Calculated properties

| crystal | case | method | remark | result |
|---|---|---|---|---|
| platinum atom replacing molybdenum in a free-standing 2H-MoS2 monolayer | - | HSE | the spin is unsure; may be a broken-symmetry spin state; such sites, shapes and spins missed their lab check | total spin magnetization for charge state 0 0.0 μB |
| vacant Ga site near the interface of pseudomorphic Al0.5Ga0.5N on GaN(0001) | 6.0-Å depth in Al0.5Ga0.5N relative to interface 2, where Al0.5Ga0.5N meets the (000-1) N-face of GaN, 4 bonds to N | HSE | one site in one model; the defect moves or rebonds away from this site | integrated spin density in charge state +4 1 μB; d(N–N), shortest across the vacancy in the +4 charge state 1.26 Å; Hirshfeld spin population of the most spin-polarized atom, N, charge state +4 0.74 μB |
| oxygen vacancy (V_O) in the vicinity of the Al2O3/GaN(0001) interface | 2.7 Å into amorphous Al2O3 from interface 1 (Ga face, (0001), of GaN), site bonded to 3 Al | HSE | one site in one model; the carrier is trapped on other atoms nearby | integrated spin density in charge state +1 1 μB; d(Al–Al), shortest across the vacancy in the +1 charge state 3.01 Å; Hirshfeld spin population of the most spin-polarized atom, Ga, charge state +1 0.24 μB |
| V_O near the a-HfO2/a-SiO2 interface | 3-coordinated site (all Hf) in amorphous HfO2, 5.5 Å away from interface 1 | HSE | one site in one model | integrated spin density in charge state 0 0.00 μB; d(Hf–Hf), shortest across the vacancy in the 0 charge state 2.99 Å |
| an O vacancy with 2 N in place of 2 O beside it near the interface of amorphous Al2O3 on amorphous InGaZnO4 | 0.4 Å into the amorphous Al2O3 from interface 2 | HSE | one site in one model; the defect moves or rebonds away from this site | integrated spin density in charge state 0 0.00 μB |
| an O vacancy near the interface of amorphous SiO2 on amorphous InGaZnO4 | 5.6 Å into the amorphous SiO2 from interface 2, at a site bonded to 2 Si | HSE | one site in one model | integrated spin density in charge state +2 0.00 μB; d(Si–Si), shortest across the vacancy in the +2 charge state 4.16 Å |
| N vacancy near the interface of a SiO2 layer on the polar faces of GaN | GaN side of interface 1, the Ga-face (0001) of GaN facing SiO2, 3.9 Å in, 4 Ga neighbours | HSE | one site in one model | integrated spin density in charge state +2 1 μB; d(Ga–Ga), shortest across the vacancy in the +2 charge state 3.48 Å; Hirshfeld spin population of the most spin-polarized atom, Ga, charge state +2 0.17 μB |
| an O vacancy near the interface of SiO2 on the polar faces of 4H-SiC | 4.3 Å into the amorphous SiO2 from interface 2, the C face, (000-1), of 4H-SiC against SiO2, at a site bonded to 2 Si | HSE | one site in one model | integrated spin density in charge state 0 0.00 μB; d(Si–Si), shortest across the vacancy in the 0 charge state 2.49 Å |
| V_O near the a-HfO2/a-In3GaZn2O8 interface | 6.4 Å deep in the a-In3GaZn2O8 layer measured from interface 1, bonded to 1 Ga, 2 In and 1 Zn | HSE | one site in one model | integrated spin density in charge state 0 0.00 μB; closest Ga···In approach across the vacancy at charge state 0 2.56 Å |
| oxygen vacancy (V_O) close to the interface of arsenic-terminated In0.5Ga0.5As(001) with Al2O3 | 2.8 Å into the amorphous Al2O3 from interface 1, the upper As-terminated (001) face of In0.5Ga0.5As against Al2O3, at a site bonded to 3 Al | HSE | one site in one model | integrated spin density in charge state 0 0.00 μB; d(Al–Al), shortest across the vacancy in the 0 charge state 2.66 Å |
| interstitial H near the interface of orthorhombic Hf0.5Zr0.5O2(100) on amorphous SiO2 | 2.8 Å into the amorphous SiO2 from interface 2, bonded to 1 O at charge +1, bonded to 1 Si + 1 Zr at charge -1 | HSE | one site in one model; its depth differs with its charge | integrated spin density in charge state +1 0.00 μB; nearest-neighbor distance of the H atom, to O, charge state +1 0.974 Å; q_IAO(H), charge state +1 0.40 e |
| Si-site vacancy near SiO2 on Si(001), model #3 | 8.8 Å into the Si from interface 2, Si coordination 4 | HSE | one site in one model; the defect moves or rebonds away from this site; the carrier is trapped on other atoms nearby | integrated spin density in charge state -2 0.00 μB; d(Si–Si), shortest across the vacancy in the -2 charge state 2.49 Å |
| Zn_Sn in a puckered SnS single layer without substrate | - | HSE | such sites, shapes and spins missed their lab check | total spin magnetization for charge state +2 0.0 μB; d_min(Zn–S) in charge state +2 2.34 Å; Bader charge of the Zn atom in charge state +2 0.97 e; total spin magnetization for charge state +1 1 μB; d_min(Zn–S) in charge state +1 2.28 Å; Bader charge of the Zn atom in charge state +1 0.94 e |
| near-interface O vacancy with 2 N substituted for 2 O beside it, for amorphous Al2O3 on amorphous InGa3Zn2O8 | distance from interface 1 into the amorphous InGa3Zn2O8: 0.3 Å | HSE | one site in one model | integrated spin density in charge state +2 0.00 μB |
| interstitial H near the a-Al2O3/a-InGaZn4O7 interface | site in a-Al2O3 at 3.9 Å from interface no. 1, bound to 1 O in the +1 state and to 2 Al in the -1 state | HSE | one site in one model | integrated spin density in charge state +1 0.00 μB; nearest-neighbor distance of the H atom, to O, charge state +1 0.969 Å; q_IAO(H), charge state +1 0.40 e |
| niobium atom replacing tungsten in a free-standing 2H-WS2 monolayer | - | HSE | such sites, shapes and spins missed their lab check | total spin magnetization for charge state -1 0.0 μB; d_min(Nb–S) in charge state -1 2.44 Å; Bader charge of the Nb atom in charge state -1 1.68 e |
| V_O near the a-HfO2/a-Al2O3 interface | d = 0.5 Å from interface 2 into a-Al2O3, first shell 2 Al / 1 Hf | HSE | one site in one model | integrated spin density in charge state 0 0.00 μB; closest Al···Hf approach across the vacancy at charge state 0 2.90 Å |
| Pd on S's site in free-standing monolayer 1T-SnS2 | - | HSE | such sites, shapes and spins missed their lab check | total spin magnetization for charge state +2 0.0 μB; d_min(Pd–S) in charge state +2 2.50 Å; Bader charge of the Pd atom in charge state +2 0.04 e; total spin magnetization for charge state +1 1 μB; d_min(Pd–Sn) in charge state +1 2.68 Å; Bader charge of the Pd atom in charge state +1 -0.21 e |
| W adsorbed on free-standing single-layer WSi2N4 | - | HSE | such sites, shapes and spins missed their lab check | total spin magnetization for charge state +1 5 μB; total spin magnetization for charge state 0 6 μB; total spin magnetization for charge state -1 5 μB |
| intralayer Mn interstitial in free-standing monolayer 2H-WSe2 | - | HSE | the same atoms are lower as another defect; such sites, shapes and spins missed their lab check | total spin magnetization for charge state +1 2 μB; d_min(Mn–W) in charge state +1 2.31 Å; Bader charge of the Mn atom in charge state +1 0.57 e; total spin magnetization for charge state 0 3 μB; d_min(Mn–Se) in charge state 0 2.28 Å; Bader charge of the Mn atom in charge state 0 0.48 e |
| interstitial H near the Si(001)/Si4O5N2 interface | site in a-Si4O5N2 at 4.3 Å from interface no. 1, bound to 1 N in the +1 state and to 1 Si in the -1 state | HSE | one site in one model | integrated spin density in charge state -1 0.00 μB; nearest-neighbor distance of the H atom, to Si, charge state -1 1.495 Å; q_IAO(H), charge state -1 -0.25 e |
| interstitial O near the interface of amorphous HfO2 on amorphous InGaZn4O7 | 4.3 Å into the amorphous HfO2 from interface 1, bonded to 2 Hf + 1 O at charge +2, bonded to 3 Hf at charge -2 | HSE | one site in one model | integrated spin density in charge state 0 0.00 μB; minimum bond length at the O atom (O–O bond), charge state 0 1.432 Å; q_IAO(O), charge state 0 -0.44 e |
| one Br atom on suspended graphene with a hexagonal hexavacancy whose 6 edge carbons are substituted with N | at the landing position | RPBE-D3(0) on r²SCAN+rVV10 geometries | - | total spin moment M_s 1 μB |
| Si vacancy near the heterointerface of Si0.75Ge0.25 coherently grown on Si(001) | 0.7 Å into the Si from interface 1, Si coordination 4 | HSE | one site in one model | integrated spin density in charge state 0 0.00 μB; d(Si–Si), shortest across the vacancy in the 0 charge state 2.89 Å |
| freestanding β-phase ZrNCl monolayer with one N atom replaced by O | - | HSE | a carrier spreads over the cell; such sites, shapes and spins missed their lab check | total spin magnetization for charge state 0 1 μB; d_min(O–Zr) in charge state 0 2.17 Å; Bader charge of the O atom in charge state 0 -1.39 e |
| aluminum substituting for indium together with added hydrogen near the amorphous Al2O3/amorphous In3GaZn2O8 interface | distance from interface 1 into the amorphous In3GaZn2O8: 2.3 Å | HSE | one site in one model | integrated spin density in charge state +1 0.00 μB |
| Ru_Pd substitutional impurity in unsupported 2D penta-PdSe2 | - | HSE | such sites, shapes and spins missed their lab check | total spin magnetization for charge state -1 1 μB; d_min(Ru–Se) in charge state -1 2.41 Å; Bader charge of the Ru atom in charge state -1 0.33 e |